Relaxed structures from a DFT study of atomic N adsorbed on amorphous Si2N2O with 1.7 NH2, 3.4 OH and 3.4 NH per nm²

They can include metastable forms and reference structures, such as a clean host or a free molecule. Learned potentials proposed many of the starting structures, and made any amorphous part.

A slab (H24N39O18Si35, net moment 1 μB), relaxed in r2SCAN+rVV10 with the first 43 atoms held:
116
Lattice="10.922 0 0 0.0679 10.7905 0 0 0 29" pbc="T T F"
H 0.708 9.594 5
H 10.115 7.177 5.79
N 0.896 10.101 5.853
H 7.609 5.787 5.981
H 4.85 7.588 6.139
H 3.106 3.447 6.18
H 0.412 4.178 6.151
H 6.426 8.573 6.28
H 3.903 5.499 6.486
H 7.761 3.693 6.649
O 9.733 1.228 6.785
H 4.053 0.94 6.923
N 7.094 8.241 6.956
Si 10.594 10.637 6.956
N 2.712 3.195 7.079
Si 4.576 6.609 7.206
Si 7.427 6.565 7.23
Si 10.137 7.73 7.165
N 9.49 9.339 7.226
N 7.232 0.273 7.261
Si 1.631 9.395 7.302
H 3.095 9.39 7.338
N 7.762 3.068 7.436
Si 1.142 3.917 7.402
H 6.286 0.528 7.525
Si 8.35 1.5 7.583
N 0.922 7.84 7.628
Si 3.59 1.934 7.909
Si 7.85 9.495 7.861
N 6.018 6.035 8.082
N 8.939 6.819 8.06
N 0.775 10.541 8.269
N 3.588 7.161 8.469
O 0.424 2.97 8.571
N 1.164 5.246 8.554
Si 1.85 6.815 8.665
O 4.874 2.335 8.835
O 2.588 1.441 9.069
Si 8.107 3.356 9.133
N 8.503 1.684 9.304
N 9.365 4.446 9.44
Si 9.002 6.091 9.548
Si 0.161 4.258 9.594
Si 1.461 0.438 9.605
N 7.655 9.655 9.606
Si 6.17 5.473 9.737
N 6.689 3.834 9.946
Si 3.827 7.168 10.191
Si 7.773 0.535 10.253
Si 5.572 2.579 10.278
O 10.335 6.602 10.296
N 2.097 7.245 10.346
O 2.447 10.02 10.251
N 7.533 6.29 10.438
O 4.799 5.889 10.5
N 0.442 1.041 10.884
N 6.273 1.127 10.948
N 0.123 9.105 11.046
Si 1.792 8.774 11.052
O 4.373 8.354 11.158
O 4.599 3.366 11.286
N 0.429 4.022 11.315
Si 7.965 9.201 11.31
N 8.804 10.721 11.528
Si 10.418 7.644 11.551
Si 10.47 10.611 11.671
Si 0.834 2.42 11.866
N 8.822 7.906 11.991
Si 8.021 6.383 12.101
N 2.45 2.265 12.331
N 6.602 9.373 12.343
Si 5.876 0.191 12.384
Si 3.703 3.382 12.601
Si 3.943 9.006 12.646
Si 10.795 5.079 12.701
N 0.368 6.752 12.7
N 2.279 8.691 12.708
N 4.261 10.71 12.659
N 9.02 5.13 12.804
O 3.255 4.845 13.107
O 10.903 2.139 13.258
O 10.736 10.457 13.291
Si 3.233 1.138 13.391
N 6.872 6.681 13.354
O 6.543 0.864 13.715
O 6.895 3.473 13.717
Si 6.417 8.342 13.732
Si 1.368 7.685 13.781
N 4.381 2.405 13.866
N 4.745 8.357 13.992
N 0.689 4.564 14.118
Si 0.332 0.863 14.221
Si 8.043 4.553 14.15
Si 6.025 2.258 14.354
N 2.02 0.672 14.502
H 0.413 3.668 14.489
Si 2.31 5.036 14.456
N 7.087 5.982 14.524
H 4.283 7.579 14.458
H 10.757 9.076 14.558
N 2.372 6.704 14.773
O 0.501 8.476 14.916
O 7.346 8.804 14.99
H 2.295 10.735 15.177
N 8.936 3.905 15.423
H 3.386 3.398 15.45
H 7.597 8.044 15.53
H 9.557 0.949 15.641
O 10.519 0.919 15.658
O 2.877 4.181 15.715
H 9.712 4.394 15.838
H 2.236 6.936 15.751
N 6.319 2.163 16.037
H 8.453 3.298 16.07
H 6.213 1.252 16.462
H 5.938 2.873 16.647

A slab (H24N39O18Si35, net moment 1 μB), relaxed in r2SCAN+rVV10 with the first 43 atoms held:
116
Lattice="10.922 0 0 0.0679 10.7905 0 0 0 29" pbc="T T F"
H 0.708 9.594 5
H 10.115 7.177 5.79
N 0.896 10.101 5.853
H 7.609 5.787 5.981
H 4.85 7.588 6.139
H 3.106 3.447 6.18
H 0.412 4.178 6.151
H 6.426 8.573 6.28
H 3.903 5.499 6.486
H 7.761 3.693 6.649
O 9.733 1.228 6.785
H 4.053 0.94 6.923
N 7.094 8.241 6.956
Si 10.594 10.637 6.956
N 2.712 3.195 7.079
Si 4.576 6.609 7.206
Si 7.427 6.565 7.23
Si 10.137 7.73 7.165
N 9.49 9.339 7.226
N 7.232 0.273 7.261
Si 1.631 9.395 7.302
H 3.095 9.39 7.338
N 7.762 3.068 7.436
Si 1.142 3.917 7.402
H 6.286 0.528 7.525
Si 8.35 1.5 7.583
N 0.922 7.84 7.628
Si 3.59 1.934 7.909
Si 7.85 9.495 7.861
N 6.018 6.035 8.082
N 8.939 6.819 8.06
N 0.775 10.541 8.269
N 3.588 7.161 8.469
O 0.424 2.97 8.571
N 1.164 5.246 8.554
Si 1.85 6.815 8.665
O 4.874 2.335 8.835
O 2.588 1.441 9.069
Si 8.107 3.356 9.133
N 8.503 1.684 9.304
N 9.365 4.446 9.44
Si 9.002 6.091 9.548
Si 0.161 4.258 9.594
Si 1.462 0.441 9.603
N 7.658 9.662 9.616
Si 6.161 5.463 9.732
N 6.676 3.822 9.97
Si 3.835 7.174 10.19
Si 7.767 0.54 10.261
Si 5.548 2.558 10.295
O 10.34 6.607 10.284
N 2.105 7.258 10.348
O 2.453 10.039 10.268
N 7.523 6.307 10.391
O 4.793 5.883 10.502
N 0.429 1.05 10.863
N 6.269 1.112 10.978
O 4.388 8.373 11.143
Si 1.819 8.783 11.07
N 0.145 9.104 11.075
O 4.483 3.292 11.261
N 0.447 4.024 11.31
Si 7.965 9.212 11.328
N 8.808 10.731 11.541
Si 10.435 7.633 11.55
Si 10.48 10.614 11.647
Si 0.777 2.412 11.881
Si 8.011 6.415 12.033
N 8.836 7.915 11.968
N 6.645 9.341 12.431
Si 5.93 0.185 12.465
N 2.348 2.198 12.497
Si 3.628 3.335 12.611
Si 10.761 5.065 12.699
N 9 5.153 12.74
N 0.382 6.731 12.694
N 2.311 8.693 12.725
Si 3.991 8.977 12.669
N 4.318 10.686 12.762
O 10.629 2.234 13.147
O 3.174 4.804 13.098
N 6.904 6.457 13.312
O 10.794 10.529 13.275
Si 3.268 1.096 13.508
O 6.633 1.027 13.701
Si 6.459 8.104 13.722
Si 1.377 7.676 13.777
N 4.389 2.425 13.865
O 6.771 3.754 13.916
N 4.787 8.192 13.939
Si 7.748 5.054 13.986
N 0.621 4.557 14.143
Si 10.681 1.034 14.239
Si 6.022 2.382 14.386
H 4.255 7.462 14.406
Si 2.255 5.008 14.463
H 10.881 9.188 14.474
H 0.343 3.684 14.559
N 2.349 6.675 14.777
N 2.435 0.593 14.92
O 0.464 8.466 14.871
H 8.582 1.009 15.045
O 7.345 8.569 15.015
N 1.187 0.948 15.251
O 9.501 1.111 15.326
H 3.361 3.381 15.46
H 7.781 7.861 15.499
N 8.335 5.226 15.57
O 2.826 4.148 15.719
H 9.275 5.585 15.68
H 2.262 6.935 15.753
N 6.307 2.208 16.056
H 1.014 0.832 16.245
H 8.171 4.474 16.224
H 6.102 1.312 16.476
H 6.04 2.949 16.686

A slab (H24N39O18Si35, net moment 1 μB), relaxed in r2SCAN+rVV10 with the first 43 atoms held:
116
Lattice="10.922 0 0 0.0679 10.7905 0 0 0 29" pbc="T T F"
H 0.708 9.594 5
H 10.115 7.177 5.79
N 0.896 10.101 5.853
H 7.609 5.787 5.981
H 4.85 7.588 6.139
H 3.106 3.447 6.18
H 0.412 4.178 6.151
H 6.426 8.573 6.28
H 3.903 5.499 6.486
H 7.761 3.693 6.649
O 9.733 1.228 6.785
H 4.053 0.94 6.923
N 7.094 8.241 6.956
Si 10.594 10.637 6.956
N 2.712 3.195 7.079
Si 4.576 6.609 7.206
Si 7.427 6.565 7.23
Si 10.137 7.73 7.165
N 9.49 9.339 7.226
N 7.232 0.273 7.261
Si 1.631 9.395 7.302
H 3.095 9.39 7.338
N 7.762 3.068 7.436
Si 1.142 3.917 7.402
H 6.286 0.528 7.525
Si 8.35 1.5 7.583
N 0.922 7.84 7.628
Si 3.59 1.934 7.909
Si 7.85 9.495 7.861
N 6.018 6.035 8.082
N 8.939 6.819 8.06
N 0.775 10.541 8.269
N 3.588 7.161 8.469
O 0.424 2.97 8.571
N 1.164 5.246 8.554
Si 1.85 6.815 8.665
O 4.874 2.335 8.835
O 2.588 1.441 9.069
Si 8.107 3.356 9.133
N 8.503 1.684 9.304
N 9.365 4.446 9.44
Si 9.002 6.091 9.548
Si 0.161 4.258 9.594
Si 1.47 0.431 9.613
N 7.608 9.655 9.602
Si 6.158 5.462 9.727
N 6.679 3.823 9.965
Si 7.727 0.538 10.226
Si 3.838 7.177 10.187
O 2.472 10.02 10.245
Si 5.552 2.56 10.291
O 10.34 6.608 10.286
N 2.108 7.257 10.347
N 7.518 6.306 10.383
O 4.792 5.882 10.5
N 0.504 1.034 10.944
N 6.232 1.101 10.952
O 4.408 8.376 11.132
Si 1.819 8.785 11.065
N 0.149 9.123 11.065
O 4.539 3.312 11.298
N 0.477 4 11.321
Si 7.94 9.238 11.321
Si 10.428 7.657 11.538
N 8.788 10.75 11.476
Si 10.445 10.619 11.665
Si 0.885 2.411 11.95
N 8.824 7.942 11.94
Si 8.013 6.435 12.012
N 6.632 9.379 12.449
Si 5.899 0.228 12.479
N 2.481 2.236 12.597
Si 3.736 3.387 12.671
Si 10.81 5.094 12.667
N 9.065 5.224 12.705
N 0.402 6.763 12.672
N 2.331 8.692 12.714
Si 4.014 8.982 12.654
N 4.278 10.705 12.803
O 3.187 4.835 13.127
O 10.848 2.125 13.271
N 6.947 6.48 13.328
O 10.516 10.427 13.303
Si 3.059 0.956 13.631
O 6.673 1.117 13.621
Si 6.472 8.13 13.734
Si 1.393 7.68 13.761
N 4.794 8.183 13.929
N 4.727 2.798 14.017
N 0.628 4.573 14.122
Si 7.953 5.219 14.055
Si 0.095 0.824 14.248
O 7.243 3.78 14.152
H 4.265 7.442 14.382
Si 6.371 2.459 14.489
H 0.316 3.704 14.525
Si 2.251 5.021 14.486
H 10.735 9.05 14.459
N 1.73 0.436 14.551
N 4.102 1.79 14.747
N 2.352 6.693 14.787
O 0.469 8.461 14.865
O 7.349 8.579 15.036
H 1.903 10.415 15.149
H 7.707 7.84 15.546
H 9.246 1.046 15.62
O 10.21 0.993 15.633
N 8.569 5.693 15.576
H 9.44 6.213 15.552
H 3.124 3.325 15.729
O 2.766 4.222 15.796
H 2.209 6.938 15.76
N 6.75 2.09 16.102
H 8.627 4.997 16.305
H 6.274 1.298 16.509
H 6.804 2.842 16.771

A slab (H24N39O18Si35, net moment 1 μB), relaxed in r2SCAN+rVV10 with the first 43 atoms held:
116
Lattice="10.922 0 0 0.0679 10.7905 0 0 0 29" pbc="T T F"
H 0.708 9.594 5
H 10.115 7.177 5.79
N 0.896 10.101 5.853
H 7.609 5.787 5.981
H 4.85 7.588 6.139
H 3.106 3.447 6.18
H 0.412 4.178 6.151
H 6.426 8.573 6.28
H 3.903 5.499 6.486
H 7.761 3.693 6.649
O 9.733 1.228 6.785
H 4.053 0.94 6.923
N 7.094 8.241 6.956
Si 10.594 10.637 6.956
N 2.712 3.195 7.079
Si 4.576 6.609 7.206
Si 7.427 6.565 7.23
Si 10.137 7.73 7.165
N 9.49 9.339 7.226
N 7.232 0.273 7.261
Si 1.631 9.395 7.302
H 3.095 9.39 7.338
N 7.762 3.068 7.436
Si 1.142 3.917 7.402
H 6.286 0.528 7.525
Si 8.35 1.5 7.583
N 0.922 7.84 7.628
Si 3.59 1.934 7.909
Si 7.85 9.495 7.861
N 6.018 6.035 8.082
N 8.939 6.819 8.06
N 0.775 10.541 8.269
N 3.588 7.161 8.469
O 0.424 2.97 8.571
N 1.164 5.246 8.554
Si 1.85 6.815 8.665
O 4.874 2.335 8.835
O 2.588 1.441 9.069
Si 8.107 3.356 9.133
N 8.503 1.684 9.304
N 9.365 4.446 9.44
Si 9.002 6.091 9.548
Si 0.161 4.258 9.594
Si 1.459 0.439 9.609
N 7.656 9.658 9.609
Si 6.164 5.466 9.73
N 6.686 3.828 9.953
Si 3.83 7.169 10.187
Si 7.767 0.537 10.255
Si 5.566 2.567 10.29
O 10.335 6.612 10.289
N 2.1 7.254 10.347
O 2.45 10.031 10.268
N 7.524 6.309 10.396
O 4.794 5.885 10.497
N 0.436 1.039 10.89
N 6.265 1.107 10.964
O 4.385 8.363 11.143
Si 1.806 8.779 11.068
N 0.136 9.11 11.084
O 4.598 3.355 11.306
N 0.427 4.021 11.318
Si 7.962 9.207 11.312
N 8.797 10.726 11.536
Si 10.428 7.638 11.555
Si 10.466 10.616 11.687
Si 0.837 2.422 11.867
Si 8.015 6.413 12.039
N 8.829 7.917 11.978
N 2.452 2.231 12.337
Si 5.908 0.172 12.436
N 6.622 9.326 12.392
Si 3.691 3.363 12.618
Si 10.755 5.067 12.714
N 0.369 6.736 12.701
N 2.307 8.672 12.721
Si 3.979 8.969 12.658
N 4.297 10.675 12.74
N 8.994 5.152 12.754
O 3.208 4.814 13.127
O 10.893 2.154 13.253
N 6.885 6.452 13.307
O 10.707 10.481 13.322
Si 3.241 1.118 13.414
O 6.582 0.963 13.709
Si 6.443 8.096 13.678
O 6.798 3.676 13.754
Si 1.374 7.664 13.78
N 4.376 2.395 13.889
Si 7.702 5.012 13.961
N 4.779 8.208 13.951
N 0.635 4.558 14.139
Si 0.326 0.898 14.23
Si 6.036 2.365 14.364
H 4.253 7.46 14.401
N 2.008 0.66 14.511
Si 2.261 5.005 14.475
H 10.821 9.127 14.482
H 0.301 3.737 14.617
N 2.356 6.678 14.785
O 0.496 8.483 14.891
O 7.4 8.51 14.956
H 7.449 9.458 15.119
H 2.262 10.703 15.172
H 3.401 3.42 15.5
N 8.197 5.018 15.597
O 10.51 1.021 15.665
H 9.564 1.196 15.664
O 2.817 4.156 15.741
H 8.677 7.02 15.672
H 2.218 6.916 15.761
N 6.374 2.377 16.021
N 8.784 6.095 16.086
H 6.85 3.178 16.413
H 5.9 1.819 16.71
H 9.144 6.035 17.025
